First-principles data

Task: estimate the PBE0-D3(BJ) result for the gas-phase reaction ScCl3(NH3) → ScCl3 + NH3.
Answer: R(Sc-N_LG) in the reactant, LG = leaving group 2.253 Å, total Wiberg-Mayer bond order to the leaving ligand 0.41, relaxed bond force constant k_relaxed for the bond that dissociates 110 N/m, QTAIM charge of the leaving ligand in the reactant 0.10 e and electronic dissociation energy with fragments kept at their geometries in the reactant 165 kJ/mol